{"compound": "tetragonal PtAu2Zn", "space_group": "P4mm, #99", "system": "Cu atom occupying a Zn lattice site, 1 of 8 replaced", "method": "DFT-r2SCAN", "electronic density of states near the Fermi level (within about 0.4 eV) [states/eV per atom]": 0.282}